First-principles data

Q: What does r2SCAN give for trigonal Ti4Ge2CO (space group P-3m1, No. 164)?
A: The mean Bader charge on titanium atoms is 1.42 e, the mean Bader charge on germanium atoms is -1.08 e, the mean Bader charge on carbon atoms is -2.02 e and the mean Bader charge on oxygen atoms is -1.50 e.

Task: estimate the r2SCAN result for Zr6Ti4Al3Sb3 (space group P-62m).
Answer: Ti spin moment magnitude (with SOC) 0.38 Bohr magnetons